amorphous SiO2 with 4.1 OH/nm², reaction [C2H3O2]* + Mo(cht)(CO)3 → [C2H3O2]Mo(cht)(CO)2* + CO (Mo(cht)(CO)3 = tricarbonyl(cycloheptatriene)molybdenum) at a full inhibitor layer of acetic acid (bound by AcOH + OH* → C2H3O2* + H2O; 3.4 per nm²), less one molecule per cell,, in-plane cell area 1.45 nm², pressure of the gas 10 Pa by transition-state theory on rev-vdW-DF2//r2SCAN+rVV10 (remark: not checked against measurements; an unconfirmed saddle; one patch of a glass that a learned potential made; the slab has a lower form; with estimated vibrations) → log10 of the net rate per site in s⁻¹, ignoring competing reactions (150 °C) -13.0, log10 of the net rate per site in s⁻¹, ignoring competing reactions (250 °C) -10.7, log10 of the net rate per site in s⁻¹, ignoring competing reactions (350 °C) -9.1
TiN(100) (clean surface), reaction RuO4 → RuO4* (between the inhibitors) at a full inhibitor layer of benzotriazole (bound by benzotriazole → C6H4N3* + ½ H2; 5.0 per nm²), in-plane cell area 1.78 nm², pressure of the gas 10 Pa by transition-state theory on optB88-vdW//r2SCAN+rVV10 (remark: not checked against measurements; from a constrained structure, not a true saddle; the adsorbed precursor is ionized, so this holds only at about one per cell; the top may be a constrained point on the way into the layer; with estimated vibrations) → log10 of the net rate per site in s⁻¹, ignoring competing reactions (150 °C) -29.2, log10 of the net rate per site in s⁻¹, ignoring competing reactions (250 °C) -23.5, log10 of the net rate per site in s⁻¹, ignoring competing reactions (350 °C) -19.6
native oxide of tungsten, modeled as amorphous WO3 with 4.1 OH per nm², reaction O-H* + MoO2Cl2 → O-MoO2Cl* + HCl at a full inhibitor layer of ethanol (bound by EtOH + OH* → C2H5O* + H2O; 3.4 per nm²), in-plane cell area 1.46 nm², pressure of the gas 10 Pa by transition-state theory on r2SCAN+rVV10 (remark: not checked against measurements; one patch of a glass that a learned potential made; with estimated vibrations) → log10 of the net rate per site in s⁻¹, ignoring competing reactions (250 °C) -3.2, log10 of the net rate per site in s⁻¹, ignoring competing reactions (400 °C) -2.5, log10 of the net rate per site in s⁻¹, ignoring competing reactions (550 °C) -2.0
bare W(110) slab, reaction MoF6 → MoF5* + F* at a full inhibitor layer of trimethoxy(propyl)silane (bound by Si(nPr)(OMe)3 → SiC5H13O2* + CH2O* + ½ H2; 2.0 per nm²), less one molecule per cell,, in-plane cell area 1.48 nm², pressure of the gas 10 Pa by transition-state theory on r2SCAN+rVV10 (remark: not checked against measurements; from a constrained structure, not a true saddle; other bonds change too; the reference layer relaxed to a lower form; with estimated vibrations) → log10 of the net rate per site in s⁻¹, ignoring competing reactions (250 °C) 4.2, log10 of the net rate per site in s⁻¹, ignoring competing reactions (400 °C) 4.1, log10 of the net rate per site in s⁻¹, ignoring competing reactions (550 °C) 4.0
amorphous Si3N4 with 4.3 NH2 and 4.3 NH per 100 Å² of surface, reaction [C2H3O2]* + RuCp2 → C5H5* + [C2H3O2]Ru(C5H5) (RuCp2 = bis(cyclopentadienyl)ruthenium) at a full inhibitor layer of acetic acid (bound by AcOH + NH2* → C2H3O2* + NH3; 4.3 per nm²), in-plane cell area 1.16 nm², pressure of the gas 10 Pa by transition-state theory on optB88-vdW//r2SCAN+rVV10 (remark: not checked against measurements; from a constrained structure, not a true saddle; its edge-sharing tetrahedra may be unusually reactive; one patch of a glass that a learned potential made; the final products' energy is unknown; the slab has a lower form; with estimated vibrations) → log10 of the net rate per site in s⁻¹, ignoring competing reactions (150 °C) -46.6, log10 of the net rate per site in s⁻¹, ignoring competing reactions (250 °C) -37.8, log10 of the net rate per site in s⁻¹, ignoring competing reactions (350 °C) -31.8
bare Cu(111) slab, reaction Hf(NMe2)4 → C8H23HfN4* + H* (by C-H scission; Hf(NMe2)4 = tetrakis(dimethylamido)hafnium) at a full inhibitor layer of butanethiol (bound by BuSH → C4H9S* + ½ H2; 6.1 per nm²), less one molecule per cell,, in-plane cell area 1.48 nm², pressure of the gas 10 Pa by transition-state theory on optB88-vdW//r2SCAN+rVV10 (remark: not checked against measurements; a higher saddle may lie on the way; a product has no bond to the surface, and might desorb; with estimated vibrations) → log10 of the net rate per site in s⁻¹, ignoring competing reactions (150 °C) -28.9, log10 of the net rate per site in s⁻¹, ignoring competing reactions (250 °C) -24.4, log10 of the net rate per site in s⁻¹, ignoring competing reactions (350 °C) -21.3
amorphous HfO2 with 6.7 OH/nm², reaction HfCp(NMe2)3 → HfCp(NMe2)3* (between the inhibitors; HfCp(NMe2)3 = (cyclopentadienyl)tris(dimethylamido)hafnium) at a full inhibitor layer of 1,3-dimethylimidazol-2-ylidene (bound by IMe + H* → C5H9N2*; 0.8 per nm²), in-plane cell area 1.19 nm², pressure of the gas 10 Pa by transition-state theory on r2SCAN+rVV10 (remark: not checked against measurements; from a constrained structure, not a true saddle; one patch of a glass that a learned potential made; the product can fall back, so it assumes a further step that takes 1 s; the top may be a constrained point on the way into the layer; with estimated vibrations) → log10 of the net rate per site in s⁻¹, ignoring competing reactions (150 °C) 2.2, log10 of the net rate per site in s⁻¹, ignoring competing reactions (250 °C) -2.1, log10 of the net rate per site in s⁻¹, ignoring competing reactions (350 °C) -5.0
bare Ru(0001), reaction MoCl5 → MoCl4* + Cl* at a full inhibitor layer of 3-hexyne (bound by hexyne → C6H9* + ½ H2; 3.2 per nm²), 1.57 nm² cell, gas at 10 Pa by transition-state theory on rev-vdW-DF2//r2SCAN+rVV10 (remark: not checked against measurements; a product has no bond to the surface, and might desorb; an unconfirmed saddle; each molecule is taken to wait as the bound ion; the adsorbed precursor is ionized, so this holds only at about one per cell; the product can fall back, so it assumes a further step that takes 1 s; with estimated vibrations) → log10 of the net rate per site in s⁻¹, ignoring competing reactions (250 °C) -1.7, log10 of the net rate per site in s⁻¹, ignoring competing reactions (400 °C) -4.5, log10 of the net rate per site in s⁻¹, ignoring competing reactions (550 °C) -6.2
amorphous Al2O3 with 7.2 OH/nm², reaction [C6H6N]* + MoO2Cl2 → Cl* + [C6H6N]MoO2Cl at a full inhibitor layer of aniline (bound by aniline + OH* → C6H6N* + H2O; 4.5 per nm²), in-plane cell area 1.11 nm², pressure of the gas 10 Pa by transition-state theory on rev-vdW-DF2//r2SCAN+rVV10 (remark: not checked against measurements; from a constrained structure, not a true saddle; one patch of a glass that a learned potential made; the constraint may raise the top; the slab has a lower form; with estimated vibrations) → log10 of the net rate per site in s⁻¹, ignoring competing reactions (250 °C) -13.5, log10 of the net rate per site in s⁻¹, ignoring competing reactions (400 °C) -10.5, log10 of the net rate per site in s⁻¹, ignoring competing reactions (550 °C) -8.6
bare Mo(110) slab, reaction MoCl5 → MoCl4* + Cl* at a full inhibitor layer of 3-hexyne (bound by hexyne → C6H9* + ½ H2; 3.3 per nm²), less one molecule per cell,, in-plane cell area 1.54 nm², pressure of the gas 10 Pa by transition-state theory on r2SCAN+rVV10 (remark: not checked against measurements; an unconfirmed saddle; other bonds change too; the product can fall back, so it assumes a further step that takes 1 s; with estimated vibrations) → log10 of the net rate per site in s⁻¹, ignoring competing reactions (250 °C) 3.6, log10 of the net rate per site in s⁻¹, ignoring competing reactions (400 °C) 2.9, log10 of the net rate per site in s⁻¹, ignoring competing reactions (550 °C) 2.4
amorphous Ta2O5 with 4.7 OH/nm², reaction [C5H7O2]* + Ru(tmm)(CO)3 → [C5H7O2]Ru(tmm)(CO)2* + CO (Ru(tmm)(CO)3 = tricarbonyl(trimethylenemethane)ruthenium) at a full inhibitor layer of acetylacetone (enol) (bound by Hacac + OH* → C5H7O2* + H2O; 3.1 per nm²), less one molecule per cell,, in-plane cell area 1.27 nm², pressure of the gas 10 Pa by transition-state theory on optB88-vdW//r2SCAN+rVV10 (remark: not checked against measurements; one patch of a glass that a learned potential made; the slab has a lower form; with estimated vibrations) → log10 of the net rate per site in s⁻¹, ignoring competing reactions (150 °C) -8.5, log10 of the net rate per site in s⁻¹, ignoring competing reactions (250 °C) -6.9, log10 of the net rate per site in s⁻¹, ignoring competing reactions (350 °C) -5.7
hydroxylated monoclinic ZrO2 (-111) surface with a bridging OH density of 4.5 nm⁻², reaction O-H* + MoOF4 → O-MoF4(OH)*, in-plane cell area 1.33 nm², pressure of the gas 10 Pa by transition-state theory on rev-vdW-DF2//r2SCAN+rVV10 (remark: this method missed its lab check on sticking probabilities; includes a rearrangement of the surface; other bonds change too; the product can fall back, so it assumes a further step that takes 1 s; with estimated vibrations) → log10 of the net rate per site in s⁻¹, ignoring competing reactions (150 °C) -4.2, log10 of the net rate per site in s⁻¹, ignoring competing reactions (250 °C) -2.6, log10 of the net rate per site in s⁻¹, ignoring competing reactions (350 °C) -2.3, log10 of the net rate per site in s⁻¹, ignoring competing reactions (450 °C) -2.0